DFT results

At the r2SCAN meta-GGA level, cleavage through a sheet of interstitial C in the (001) plane of MoSi2 (I4/mmm) (C11b structure, 2.44 C per nm² or 1 per 4 primitive cells of the plane, neutral cell, cut between atomic planes 1.33 Å apart, with Si outermost on both sides) (remark: not checked against measurements) shows a change in relaxed ideal work of fracture per C atom (energy at the new surface minus that in the bulk, negative if embrittling) of -3.92 eV, a change in relaxed work of separation ΔW$_{sep}$/W$_{sep}$,0 relative to the pure crystal of -31.1 % and a relaxed work of separation W$_{sep}$ (both surfaces combined) of 3.39 J/m^2.